* Ru(acac)2 adsorbed on Ru(0001) precovered with 15.7 Si per nm², 1.59 nm² cell, acac: acetylacetonate: RPBE//rev-vdW-DF2 (remark: the same calculation in rev-vdW-DF2 missed its lab check on clean surfaces; the search may have missed a lower arrangement of the layer; it binds differently on the clean surface) change in adsorption energy relative to the clean surface (positive = weaker binding) -2.35 eV
* a free-standing (001) film of 8 cation layers cut from tetragonal (P42/nmc) HfO2, indexed on a 3.6 × 3.6 × 5.2 Å cell, with 2 H2O taken up on each face per 25 Å² cell: r2SCAN+rVV10 (remark: not checked against measurements) parent-crystal ΔE vs. bulk monoclinic (P21/c) 127.8 meV per cation
* amorphous indium gallium zinc oxide with an atomic ratio of In:Ga:Zn = 1:1:2, In atom (bonded to 5 O; 3.34 Å from the defect) at an O vacancy holding one H (charge -1; as H on metal; the missing O was bonded to 1 Ga and 2 Zn; nearest metals Zn at 1.6 Å, Zn at 1.9 Å, Ga at 2.0 Å, Zn at 2.9 Å and Ga at 3.3 Å): r²SCAN (remark: such values missed their lab check, which had only other elements; a learned potential made the glass; it may ionize in a larger cell; metals trap two of the electrons, and in HSE06 such forms are almost never as stable as charge +1) ¹¹⁵In NMR quadrupolar coupling parameter C_Q -304 MHz, quadrupolar asymmetry parameter ηQ 0.21
* one Mo atom on suspended single-layer 1H-MoTe2 with two vertically aligned Te vacancies, one per face: r2SCAN+rVV10 (remark: not checked against measurements; the top is a crossing of two electronic states; leaving the opening costs more) activation energy for penetration of the sheet from the site where it lands 0.83 eV
* polar Pca2₁ orthorhombic Hf0.5Zr0.5O2, film orientation (111), +3% biaxial strain, Hf16Zr16O64 simulation cell, one quasi-random structure: DFT-LDA (remark: not checked against measurements) a-axis lattice parameter 5.266 Å, b 5.061 Å, lattice constant c 5.061 Å
* amorphous SiO2 with 4.1 OH per nm², reaction O-H* + Hf(NMe2)4 → O-Hf(NMe2)3* + HNMe2 (Hf(NMe2)4 = tetrakis(dimethylamido)hafnium) at a full inhibitor layer of trimethoxy(propyl)silane (bound by Si(nPr)(OMe)3 + H* → SiC5H13O2* + CH4O; 2.8 per nm²), less one molecule per cell,, 1.45 nm² cell: r2SCAN+rVV10 (remark: one patch of a glass that a learned potential made; the slab has a lower form) reacting H–N bond distance at the saddle point 1.22 Å, reacting Hf–O bond distance at the saddle point 3.58 Å, reacting O–H bond distance at the saddle point 1.27 Å, reacting Hf–N bond distance at the saddle point 2.18 Å
* bare Mo(110) slab, reaction [C6H12BO2]* + MoCl5 → Cl* + [C6H12BO2]MoCl4* at a full inhibitor layer of pinacolborane (bound by HBpin → BC6H12O2* + ½ H2; 2.6 per nm²), lateral cell area: 1.54 nm²: r2SCAN+rVV10 (remark: not checked against measurements; from a constrained structure, not a true saddle; the adsorbed precursor is ionized, so this holds only at about one per cell) ΔE‡ (from the adsorbed state) 3.55 eV
* orthorhombic NiSi (nickel monosilicide) (Pnma), substrate-free layer, 0.77 nm thick, parallel to the (100) plane, 12 atomic planes, both surfaces ending in Si 0.87 Å above the adjacent Ni plane as cut, ordered Cl overlayer adsorbed on the upper surface at a coverage of 5.4 atoms nm⁻²: r²SCAN perpendicular offset Δz of Cl above the highest-lying atom of the film 1.54 Å, shortest Cl(ads)–Si interatomic distance 2.13 Å, shortest Cl(ads)–Ni interatomic distance 2.43 Å
* Si2N2O (Cmc21), N on O's site next to interstitial H, charge +1, spin 1/2, about Cs symmetry, nucleus: Si with 1 O at 1.62 Å and 3 N at 1.72 to 1.73 Å, 3.84 Å from the atom with the most spin, mean of 2 alike: PBEsol on HSE06 geometries (remark: the isotropic part lacks core polarization) ²⁹Si isotropic hyperfine coupling constant 2.08 MHz, b(²⁹Si) (A∥ = a + 2b) -0.22 MHz
* otherwise clean Ge(001)-2×1, reaction PH2* → PH* + H* (decomposition of an adsorbed fragment; the group's H moves to a surface Ge atom that is bonded to its site, and its P atom bonds to a surface Ge atom that is bonded to its site) at neighbouring atoms of two dimers in one row (Ge-PH2 and Ge-H), 2.56 nm² cell: transition-state theory on r2SCAN+rVV10 (remark: this method missed its lab check on barriers) log10 of the rate constant in s⁻¹ at 300 °C 5.5, log10 of the rate constant in s⁻¹ at 400 °C 6.6, log10 of the rate constant in s⁻¹ at 500 °C 7.3
* gas-phase dissociative electron attachment e⁻ + AlMe(NMe2)2 → Al(NMe2)2⁻ + CH3: PBE0-D3(BJ)//ωB97X-D3(BJ) (remark: not checked against measurements) thermodynamic threshold energy at 0 K 2.36 eV
* dipolar dissociation (DD) channel e⁻ + GeCl2(NH2)2 → [NH2]⁻ + [GeCl2(NH2)]⁺ + e⁻ (gas phase): CCSD(T)//ωB97X-D3(BJ) (remark: not checked against measurements) thermodynamic threshold energy at 0 K 10.62 eV
* low-density amorphous InGaZnO4 (4.75 g/cm³), In atom (bonded to 5 O; 3.63 Å from the defect) at an O vacancy holding one H (charge -1; as H on metal; the missing O was bonded to 3 In; nearest metals In at 2.0 Å, In at 2.6 Å, In at 2.9 Å, Zn at 3.1 Å and In at 3.6 Å): r²SCAN (remark: such values missed their lab check, which had only other elements; a learned potential made the glass; metals trap two of the electrons, and in HSE06 such forms are almost never as stable as charge +1) ¹¹⁵In NMR quadrupolar coupling parameter C_Q 340 MHz, quadrupolar asymmetry parameter ηQ 0.78
* the gas-phase protolysis Ir(CH2CHCH2)(CO)3 + HI → IrI(CO)3 + CH3CHCH2: PBE0-D3(BJ)//ωB97X-D3(BJ) (remark: the same calculation in ωB97M-V missed its lab check on activation energies; part of the path wasn't followed, so the barrier may be higher) enthalpic barrier at 298 K from infinitely separated reactants along the singlet reaction path 8.5 kJ/mol
* Al(CH3)2 adsorbed on the Co(0001) surface: rev-vdW-DF2 (remark: this method missed its lab check) formation energy (reference species: Al(s), CH4(g), H2(g)) 0.09 eV
* Rh(CH2CHCHCH2)Cp adsorbed on Rh(211): rev-vdW-DF2 (remark: this method missed its lab check on binding energies) harmonic free energy of adsorption at 10 Pa and 200 °C -2.57 eV, harmonic free energy of adsorption at 10 Pa and 300 °C -2.29 eV, harmonic free energy of adsorption at 10 Pa and 400 °C -2.02 eV
* bixbyite In2O3 (Ia-3), Al on In's site, in its lowest form at each charge: DD-r2SCAN (remark: the supercell may bias an open shell's anisotropy; not checked against measurements) lowest principal value of the defect elastic dipole, q = +1, Fermi energy at the valence-band maximum (expansion positive) -12.9 eV, intermediate principal component of the defect elastic dipole in charge state +1, Fermi energy at the valence-band maximum, positive for a defect that expands the host -9.7 eV, largest eigenvalue of the defect force-dipole tensor at charge +1, with the Fermi level at the valence band edge (positive when the defect expands the lattice) -9.4 eV
* clean (110) surface of RuAl, Cl atom (in ClSi; bonded to Si) of reacted SiCl2 (split into ClSi (on Al and Ru) and Cl (on Al and Ru)), 1.00 nm⁻² coverage: PBEsol ΔSCF on r2SCAN+rVV10 geometries (remark: its lab check passed, but had no case like this; other products may be lower) binding energy of the Cl 2p3/2 photoemission line (zero at the Fermi level, calibrated using one measured line) 199.00 eV
* CdZrO3 crystallizing in the ilmenite structure type, under stress-free conditions: DFT-LDA (remark: not checked against measurements; the ilmenite-type cell's phonons weren't tested) ΔE vs. perovskite -8.7 meV per formula unit
* reaction Co(Cp)* → Co* + (Cp)* on Al/Co-terminated CoAl(110): rev-vdW-DF2 (remark: this method missed its lab check; a much lower path may exist; DFT didn't follow the whole path) energy barrier for the surface reaction from the adsorbed initial state 1.34 eV
* aqueous [GaF3(OH)(H2O)2]⁻, octahedral, singlet: ωB97M-V/SMD//B3LYP-D4 with no outer waters min. Ga-F Wiberg bond order (WBO) 0.48, greatest Wiberg index W(Ga–F) 0.49, Wiberg index W_Ga–OH 0.59, smallest Ga–O(water) Wiberg bond index (WBI) 0.24, maximum Ga–OH₂ Wiberg bond index 0.26
* single hydrogen atom at an oxygen vacancy site in amorphous In-Ga-Zn oxide, cation ratio In:Ga:Zn = 1:1:4: HISS (remark: a learned potential made the glass; not checked against measurements; leaves out levels buried in the valence band; some of its traps are shallow in r2SCAN, and may ionise in a larger cell) SD over sites of the filled KS defect level, q = -1 0.52 eV
* a Si dangling bond (backed by three O) near the interface of SiO2 on Si(001) (model 4), 3.3 Å into the amorphous SiO2 from interface 1: HISS (remark: one site in one model; its depth differs with its charge; the same calculation in HSE06 missed its lab check) (+1/0) charge transition level above the Si VBM 0.96 eV
* freestanding (001)-oriented tetragonal ZrO2 (P42/nmc) thin film with a thickness of 6 cation layers, indices for (a, b, c) = (3.6, 3.6, 5.2) Å, 1 HCl(ads) per 26 Å² on each side: r2SCAN+rVV10 (remark: not checked against measurements; the film left that phase as it relaxed, and what it became depends on the search) ⟨q_Bader⟩ of cations in cation layer 1 (surface layer = 1, average of both faces) 2.62 e, ⟨q_Bader⟩ of cations in cation layer 2 (surface layer = 1, average of both faces) 2.67 e, ⟨q_Bader⟩ of cations in cation layer 3 (surface layer = 1, average of both faces) 2.67 e
* bare W(110) slab, reaction APTES → Si(OEt)2(C3H8N)* + OEt* (APTES = (3-aminopropyl)triethoxysilane), lateral cell area: 1.13 nm²: r2SCAN+rVV10 dTS(Si–O) of the bond cleaved in the reaction 2.18 Å, lower bound on the magnitude of the imaginary vibrational frequency at the transition state 203 1/cm, zero-point correction to the activation energy measured from the separated reactants -0.09 eV
* a-Al2O3 slab with 7.2 surface OH per nm², MoO2Cl2 adsorbed on a full inhibitor layer of 1-octanethiol (bound by OctSH + OH* → C8H17S* + H2O; 4.5 per nm²), less one molecule per cell,, lateral cell area: 1.11 nm²: optB88-vdW//r2SCAN+rVV10 (remark: not checked against measurements; includes a rearrangement of the surface; one patch of a glass that a learned potential made; the slab has a lower form) energy of molecular adsorption, with negative values meaning bound -0.81 eV
* oxygen vacancy in Ru(0001)/a-Al2O3/Ru(0001) stack, in a-Al2O3, 3.6 Å from the outermost atomic plane of the electrode at interface 2, coordinated by 3 Al, 10.5×10¹³ cm⁻²: HSE (remark: one site in one model; run without spin; not checked against measurements) formation energy at the Fermi energy of the electrode, using the O2 molecule as the chemical potential reference 6.35 eV, energy change on transferring O from this site to an interstitial site within the gate metal (negative if favorable) 7.44 eV, ΔE(O: this site → nearer interface), negative if favorable 3.35 eV
* amorphous indium-zinc oxide (1:3 In:Zn), O atom (bonded to 4 Zn at 1.98 to 2.09 Å), defect-free, melt-quenched sample 1: HSE06 on r2SCAN geometries (remark: such values missed their lab check; a learned potential made the glass; the sign means little, as η is near 1) ¹⁷O quadrupolar coupling constant C_Q -1.68 MHz
* bare TiN(100), reaction SiMe3Cl → SiC3H9* + Cl* (SiMe3Cl = chlorotrimethylsilane), 1.16 nm² cell: r2SCAN+rVV10 (remark: this method missed its lab check on barriers; its electronic state is in doubt) ΔE‡ (from the adsorbed state) 1.03 eV, transition-state energy referenced to the reactants at infinite separation 0.33 eV
* In-substituted SiGe (F-43m, 3.12% In occupancy on the Ge site, 7.3×10²⁰ cm⁻³), chemically ordered alloy, periodic neutral impurities, r2SCAN lattice of the undoped host, spin-orbit coupling neglected: LAK on r2SCAN geometries (remark: not checked against measurements) free-hole count per dopant 1
* perovskite-phase KNbO3, stress-free R3m crystal, a ≤ b ≤ c along the pseudocubic cell edges: DFT-LDA (remark: the same calculation in PBEsol on the r2SCAN+rVV10 structure missed its lab check; one mode may be slightly unstable) ε∞ along a 5.86, electronic dielectric constant ε∞ along b 5.86, c-axis electronic dielectric constant 5.82
* RuCl2(a) → RuCl(a) + Cl(a) on the (110) face of CsCl-prototype RuSi terminated by both Ru and Si: r2SCAN+rVV10//rev-vdW-DF2 (remark: the same calculation in rev-vdW-DF2 missed its lab check) energy barrier for the surface reaction from the adsorbed initial state 0.88 eV